Calculated properties

Formula  Symmetry  System  Method  Remark  Result
Ba2HgSe2F2  P-4m2  -  r²SCAN  -  crystallographic density Dx 6.341 g/cm³; average nearest-neighbor distance 2.676 Å; cell length a 4.338 Å; average Hg-site bond length (4 nearest neighbors) 2.718 Å
Mg3Cd3S4Se2  P3m1  -3% isotropic strain within the (0001) plane  GGA-PBEsol  -  theoretical band gap Eg 1.2 eV
AuTaS3  Cmcm  at 16 GPa  r²SCAN  -  volume per atom 16 Å³/atom
Cr2Cu3Ge  P63/mmc  -  WC  not the ground state  volume per atom 13 Å³/atom
NaLaTa2O6  Fm-3m  -  r²SCAN  -  theoretical band gap Eg 0.0 eV
Na2ScCrO4  P2/m  -  HSE  -  volume per atom 11 Å³/atom
D019 MoCo3  -  -2% [1-100] uniaxial strain  GGA-PBEsol  -  magnetic moment per atom 0.2 Bohr magnetons per atom
SrCuSF  P4/nmm  -  GGA-PBEsol  -  elastic stiffness coefficient c33 106.1 GPa; elastic stiffness coefficient c44 44.05 GPa; Poisson's ratio (Hill) 0.286; longitudinal wave speed cL in a polycrystal 4.971 km/s; polycrystalline transverse sound velocity 2.721 km/s; ΘD (elastic) 356.9 K